Q: What does rev-vdW-DF2 give for SiHOCH₃_ad → CH₃O_ad + SiH_ad on ZrSi₂(021) (Si-term., c < a < b)?
A: The O-Si bond length in the transition state (breaking bond) is 2.25 Å, the imaginary frequency of the transition state (magnitude, rigid slab) is 193 cm⁻¹, the net Bader charge of the adsorbate at the transition state is -0.65 e and the ZPE difference between transition state and initial state is -0.05 eV.